one K adatom on free-standing monolayer 1T-PtSe<sub>2</sub> with one Pt vacancy / RPBE on r2SCAN+rVV10 geometries (remark: the same calculation in r2SCAN+rVV10 missed its lab check; a much deeper state that heals the lattice may be missing) / maximum binding energy over all sites, relative to the free atom (positive = bound) 2.19 eV / energy at the most stable site relative to an adatom on the pristine sheet -0.75 eV
free-standing defect-free graphene with one Ni adatom, at 4% biaxial tensile strain / r2SCAN+rVV10 (remark: this method missed its lab check) / maximum binding energy over all sites, relative to the free atom (positive = bound) 1.66 eV / ΔE<sub>TS</sub> for atom permeation, referenced to the gas-phase atom 3.11 eV / energy change on moving one Ni atom from the bulk to its most stable site 3.19 eV / energy relative to bulk Ni at the transition state for passing through 7.96 eV
one Zn atom on free-standing monolayer h-BN with a single B vacancy whose 3 rim atoms are replaced by O / rev-vdW-DF2 on r2SCAN+rVV10 geometries (remark: the same calculation in r2SCAN+rVV10 missed its lab check) / maximum binding energy over all sites, relative to the free atom (positive = bound) 0.12 eV / ΔE<sub>TS</sub> for atom permeation, referenced to the gas-phase atom 5.13 eV / energy at the most stable site relative to an adatom on the pristine sheet 0.00 eV / energy difference between the penetration transition state and an adatom on the pristine sheet, positive if the transition state is higher 5.25 eV
Cu [Fm-3m], W-B pair (W on Cu's site and interstitial B), 108-site supercell, pair separation 2.04 Å, 4 common host neighbors, B coordinated by 5 Cu / PBEsol on rescaled r2SCAN geometries (remark: not checked against measurements; the lone B has another site of nearly the same energy) / binding energy of the complex (positive if association is favoured) 0.524 eV
one K atom on suspended single-layer 1H-WS<sub>2</sub> with two adjacent S2 double vacancies, each an empty column / RPBE on r2SCAN+rVV10 geometries (remark: the same calculation in r2SCAN+rVV10 missed its lab check) / maximum binding energy over all sites, relative to the free atom (positive = bound) 2.32 eV / ΔE<sub>TS</sub> for atom permeation, referenced to the gas-phase atom 3.90 eV / energy at the most stable site relative to an adatom on the pristine sheet -1.57 eV / energy difference between the penetration transition state and an adatom on the pristine sheet, positive if the transition state is higher 4.65 eV
isolated Li adatom on free-standing graphene containing a Stone-Wales defect / HSE06+rVV10 on r2SCAN+rVV10 geometries (remark: the same calculation in r2SCAN+rVV10 missed its lab check) / maximum binding energy over all sites, relative to the free atom (positive = bound) 1.72 eV / ΔE<sub>TS</sub> for atom permeation, referenced to the gas-phase atom 1.69 eV / energy at the most stable site relative to an adatom on the pristine sheet -0.39 eV / energy difference between the penetration transition state and an adatom on the pristine sheet, positive if the transition state is higher 3.01 eV
Pt (single atom) / free-standing 1L h-BN with one V_N / r2SCAN+rVV10 (remark: this method missed its lab check) / maximum binding energy over all sites, relative to the free atom (positive = bound) 7.44 eV / ΔE<sub>TS</sub> for atom permeation, referenced to the gas-phase atom -3.41 eV / energy change on moving one Pt atom from the bulk to its most stable site -1.33 eV / energy relative to bulk Pt at the transition state for passing through 2.70 eV / energy at the most stable site relative to an adatom on the pristine sheet -5.74 eV / energy difference between the penetration transition state and an adatom on the pristine sheet, positive if the transition state is higher -1.70 eV
Cu adatom on a free-standing 1T-SnS<sub>2</sub> monolayer with a nearest-neighbour S divacancy across the layer, one vacancy in the top and one in the bottom face / HSE06+rVV10 on r2SCAN+rVV10 geometries (remark: the same calculation in r2SCAN+rVV10 missed its lab check) / maximum binding energy over all sites, relative to the free atom (positive = bound) 2.87 eV / ΔE<sub>TS</sub> for atom permeation, referenced to the gas-phase atom -1.99 eV / energy at the most stable site relative to an adatom on the pristine sheet -0.33 eV / energy difference between the penetration transition state and an adatom on the pristine sheet, positive if the transition state is higher 0.55 eV
one Zr atom on a perfect, vacancy-free 1T-TiS<sub>2</sub> ML sheet (freestanding) / rev-vdW-DF2 on r2SCAN+rVV10 geometries (remark: the same calculation in r2SCAN+rVV10 missed its lab check) / maximum binding energy over all sites, relative to the free atom (positive = bound) 6.90 eV / ΔE<sub>TS</sub> for atom permeation, referenced to the gas-phase atom -5.33 eV
one tungsten atom on an unsupported 1H-WSe<sub>2</sub> monolayer with a pair of selenium vacancies stacked directly above one another in the two faces / RPBE on r2SCAN+rVV10 geometries (remark: the same calculation in r2SCAN+rVV10 missed its lab check) / maximum binding energy over all sites, relative to the free atom (positive = bound) 4.26 eV / ΔE<sub>TS</sub> for atom permeation, referenced to the gas-phase atom -2.14 eV / energy at the most stable site relative to an adatom on the pristine sheet -3.67 eV / energy difference between the penetration transition state and an adatom on the pristine sheet, positive if the transition state is higher -1.55 eV
one Zr atom on free-standing monolayer 1H-MoSe2 with two Se vacancies, one in each face and as close as they can be / HSE06+rVV10 on r2SCAN+rVV10 geometries (remark: the same calculation in r2SCAN+rVV10 missed its lab check) / maximum binding energy over all sites, relative to the free atom (positive = bound) 6.66 eV / ΔE<sub>TS</sub> for atom permeation, referenced to the gas-phase atom -4.61 eV / energy at the most stable site relative to an adatom on the pristine sheet -4.09 eV / energy difference between the penetration transition state and an adatom on the pristine sheet, positive if the transition state is higher -2.04 eV
lone silver adatom on suspended monolayer 1H-MoS<sub>2</sub> with a molybdenum monovacancy / RPBE on r2SCAN+rVV10 geometries (remark: the same calculation in r2SCAN+rVV10 missed its lab check) / maximum binding energy over all sites, relative to the free atom (positive = bound) 2.17 eV / ΔE<sub>TS</sub> for atom permeation, referenced to the gas-phase atom -2.14 eV / energy at the most stable site relative to an adatom on the pristine sheet -2.01 eV / energy difference between the penetration transition state and an adatom on the pristine sheet, positive if the transition state is higher -1.98 eV
Rh/GaSe monolayer with one upper-face Se monovacancy (one Rh atom, no substrate) / RPBE on r2SCAN+rVV10 geometries (remark: the same calculation in r2SCAN+rVV10 missed its lab check) / maximum binding energy over all sites, relative to the free atom (positive = bound) 5.62 eV / ΔE<sub>TS</sub> for atom permeation, referenced to the gas-phase atom -2.19 eV / energy at the most stable site relative to an adatom on the pristine sheet -3.41 eV / energy difference between the penetration transition state and an adatom on the pristine sheet, positive if the transition state is higher 0.02 eV
Zr (single atom) / free-standing pristine 1L 1H-MoS<sub>2</sub> / rev-vdW-DF2 on r2SCAN+rVV10 geometries (remark: the same calculation in r2SCAN+rVV10 missed its lab check; a lower state that displaces an atom of the sheet isn't counted) / maximum binding energy over all sites, relative to the free atom (positive = bound) 3.40 eV
single Hf atom on a freestanding hexagonal-phase SiO<sub>2</sub> bilayer, pristine / rev-vdW-DF2 on r2SCAN+rVV10 geometries (remark: the same calculation in r2SCAN+rVV10 missed its lab check; a lower state that displaces an atom of the sheet isn't counted) / maximum binding energy over all sites, relative to the free atom (positive = bound) 1.95 eV
Al [Fm-3m], Cu-H pair (Cu on Al's site and interstitial H), 108-atom host supercell / RPBE on rescaled r2SCAN geometries (remark: not checked against measurements; takes r2SCAN's k-mesh correction, which is too large for this functional) / E<sub>b</sub> of the most stable configuration found (E<sub>b</sub> > 0 for attraction) 0.039 eV